DFT results

According to PBEsol+D3(BJ), the (110) surface of KCuH2 in C2/m (12.5 Å film) (remark: doubtful: it includes the strain energy of another functional's geometry) has a surface energy γ of 0.69 J/m^2.

At the HSE06 level, a sheet of Ac1 F1 I2 shows a calculated maximum gap around the Fermi energy of 4.435 eV and a calculated HOMO-LUMO gap of 4.435 eV.

According to TM, a sheet of Br2 O1 V1 in #71 (number of layers: 2) has a largest single-site spin moment (m_max) of 1.031 μB.

According to r2SCAN+SOC, Ag1 Sn2 in #139 has a mean density of states in a window of roughly ±0.4 eV centred on EF of 0.377 states/eV per atom.

According to HSE06, a (001)-oriented surface of Mo6 Ta2 W1 in #12 (9.8 Å thick layer) has a WF of 3.76 eV.

According to LDA, a Si-on-Sn substitution (site 1 of 2) in Ru4 Sn6 Y1 in #121 (substitution level 1/18) (remark: doubtful: it includes the strain energy of another functional's geometry) has a substitution energy of -0.31 eV.

At the r2SCAN level, Co3 Fe1 In4 Ti8 in #1 shows an E_f of -0.23 eV per atom.

According to r2SCAN, Ti substituting for Cd in CdSiP2 in I-42d (1 in 10) has a net spin magnetic moment per cell of 2 μB and a largest single-site spin moment (m_max) of 1.334 μB.

At the AM05 level, B1 Hf5 N4 in #87 shows a mean density of states in a window of roughly ±0.4 eV centred on EF of 0.246 states/eV per atom.

At the PBEsol level, W substituting for Sb in Y4SbAsSe2 in P2/m (1 in 4) shows a mean density of states in a window of roughly ±0.4 eV centred on EF of 0.460 states/eV per atom.

According to r2SCAN, the neutral Ge vacancy in ordered Si₀.₅Ge₀.₅O₂ in #65 (24-atom supercell, elemental reference states) has a defect formation enthalpy ΔHf of 11.61 eV.

According to PBEsol, the (001) surface of Ir2PtGe4 in C2/m (11.3 Å film) has a mean density of states in a window of roughly ±0.2 eV centred on EF of 0.480 states/eV per atom.

At the r2SCAN level, Hg substituting for In (site 3 of 6) in a sheet of In6Ga2TeSe7 (1 in 12) shows a CBM depth below vacuum of 5.66 eV.

At the evGW@r2SCAN level, a neutral H interstitial in CsScHgF6 in P312 (27-atom cell) shows a calculated HOMO-LUMO gap of 4.425 eV.

At the HSE06 level, a (112̄0)-oriented surface of corundum-type In₂O₃ (8.3 Å thick layer) shows a calculated Eg (direct) of 2.092 eV. When bulk In2O3 (Ia-3) is measured, the band gap is 2.6 eV.

According to PBEsol, Sc4 Y1 in #139 (remark: without LO-TO splitting) has a top zone-centre optical mode of 199 cm^-1.

At the r2SCAN level, a Se-on-Bi substitution (4-fold site) in Bi3 Ir1 O7 in #63 (substitution level 1/12) (remark: doubtful: the cell's symmetry or starting geometry may have kept it from a lower structure) shows a substitution energy of 3.25 eV.

At the r2SCAN+SOC level, the neutral Ti vacancy (next to 8 Cu and 4 Ti) in Ag1 Cu4 Ti3 in #25 (32-atom supercell) shows a mean density of states in a window of roughly ±0.4 eV centred on EF of 0.801 states/eV per atom.

At the r2SCAN level, the neutral N vacancy (next to 2 Ge and 2 Si) in ordered Sn₀.₅GeSi₁.₅N₄ in #44 (28-atom supercell, elemental reference states) shows a defect formation enthalpy ΔHf of 4.23 eV.

According to LDA, a (112̄0)-oriented surface of As1 Bi1 Hg1 in #156 (6.1 Å thick layer) has a CBM depth below vacuum of 4.16 eV.

At the PET-OMat-S (machine-learned potential) level, an Y-on-Ti substitution in geikielite (MgTiO₃) (substitution level 1/8) shows a substitution energy of 1.55 eV.

At the r2SCAN level, ordered Sr₁.₅Ca₀.₅GeS₄ in #5 shows a volume per atom of 27.2 Å^3/atom.

At the SOGGA11 level, a Si-on-P substitution in As1 In4 N2 P1 in #156 (substitution level 1/4) shows a mean density of states in a window of roughly ±0.4 eV centred on EF of 0.143 states/eV per atom.

According to vdW-DF-cx, a (001)-oriented surface of In1 Mg1 Sc3 in #63 (4.6 Å thick layer) has a calculated energy gap of 0.00 eV.

At the r2SCAN level, a (100)-oriented surface of Au3 Bi1 Sn2 in #11 (14.4 Å thick layer) shows a calculated energy gap of 0.00 eV.

According to PBEsol+DMFT, Mn1 S2 in #166 has a maximum long-time d-shell magnetic moment in the paramagnetic phase of 2.813 μB and a largest instantaneous d-shell magnetic moment of 3.105 μB.

At the PBEsol level, a (100)-oriented surface of Au1 Sr1 Zn3 in #107 (4.3 Å thick layer) shows a surface energy γ of 0.89 J/m^2.

At the PBEsol level, a Sb-on-Cr substitution in Cr1 P1 Pt5 in #123 (substitution level 1/4) shows a mean density of states in a window of roughly ±0.4 eV centred on EF of 0.638 states/eV per atom, a spin polarization near EF of 59.13 %, a net spin magnetic moment per cell of 10.99 μB and a largest single-site spin moment (m_max) of 3.191 μB.

At the PBEsol level, the (100) surface of HfTi2N in Cmmm (9.1 Å film) shows a surface energy γ of 2.14 J/m^2.

According to r2SCAN+rVV10, a Cu-on-Ge substitution in Ge1 Sb2 Te4 in #160 (substitution level 1/4) has a lattice constant a of 4.207 Å, a cell length c of 42.48 Å, a ⟨dNN⟩ (dopant site, 3-fold coordination) of 2.524 Å and a volume change per atom of -1.694 %.

At the r2SCAN+D3(BJ) level, a neutral Se vacancy (site 5 of 8) in Hf4ZrS2Se8 in P3m1 (45-atom cell) shows a calculated maximum gap around the Fermi energy of 0.446 eV and a calculated HOMO-LUMO gap of 0.000 eV.

According to r2SCAN, Ag2 Cr1 Cs2 Te4 in #12 has a mean density of states in a window of roughly ±0.4 eV centred on EF of 0.410 states/eV per atom, a spin polarization near EF of 14.24 % and a largest single-site spin moment (m_max) of 3.411 μB.